DFT results

monoclinic CrTi<sub>6</sub>S<sub>12</sub> (C2/m) | DFT (r2SCAN) | electric field gradient V<sub>zz</sub> at Cr: -1.37 ×10²¹ V/m² | η of the EFG at Cr: 0.28 | magnitude of the Cr quadrupole coupling constant: 4.97 MHz | highest Cr NQR frequency: 2.52 MHz